Within DFT-HSE06, Ni₃Co₂W₂ (#65) is found to have a magnetization M of 0.8 μ_B/atom.

Within DFT-r2SCAN, post-perovskite Fe2O3 (Cmcm) (-2.4% biaxial strain in the (010) plane) is found to have a magnetization M of 1.9 μ_B/atom. Measurements on unstrained Fe2O3 (maghemite (γ)) find a saturation moment per atom of 0.472 μB (0 K).

Within DFT-HSE06, L12 InNi₃ (+1.5% shear strain between [001] and [110]) is found to have a magnetization M of 0.3 μ_B/atom.

Al₂PtCo₂Ti (#38) (on the lattice of TiCo2NiAl2) was studied in MS-B86bl, where its magnetization M equals 0.3 μ_B/atom.

Ni₃PtFe₃Mn (#44) (-0.5% biaxial strain in the (001) plane) was studied in vdW-DF2, where its magnetization M equals 1.6 μ_B/atom.

VMnCo₄S₈ (#160) was studied in DFT-r2SCAN, where its magnetization M equals 0.4 μ_B/atom.

In₂Co₂Ir₂FeMn (#115) (P-4m2 order with 33% unlike pairs) was studied in DFT-r2SCAN, where its magnetization M equals 1.3 μ_B/atom.

Al₂Co₅ (#166) was studied in DFT-PBEsol, where its magnetization M equals 0.9 μ_B/atom.

Within DFT (LDA), RePt2SSe5 (P3m1) is found to have a magnetization M of 0.1 μ_B/atom.

Within DFT-HSE06, Y2MnZrS6 (R3) is found to have a magnetization M of 0.5 μ_B/atom.

Within DFT-PBEsol, Cr₃Sn₂S₈ (#12) (on the lattice of Sn2Cr3Se8) is found to have a magnetization M of 0.6 μ_B/atom.

Within vdW-DF, Hf3Zr2MnGaSb2 (Amm2) (spins ferromagnetic) is found to have a magnetization M of 0.4 μ_B/atom.

Within DFT-r2SCAN, Ni₂Ag₇ (#139) (started as Immm) is found to have a magnetization M of 0.1 μ_B/atom.

Within PBEsol+SOC, MnCo4Al5 (P4/mmm) (+1.5% uniaxial strain along [100]) is found to have a magnetization M of 0.2 μ_B/atom.

Within LDA (VWN), TiCoCu (I4mm) (+2.4% biaxial strain in the (001) plane) is found to have a magnetization M of 0.1 μ_B/atom.

Within DFT (LDA), FeTiO₃ (#167) (remark: not the ground state) is found to have a magnetization M of 0.8 μ_B/atom.